First-principles data

| crystal | space group | functional | formation energy [eV/atom] |
|---|---|---|---|
| Sc6HfZr5 | C2/m | r²SCAN | 0.09 |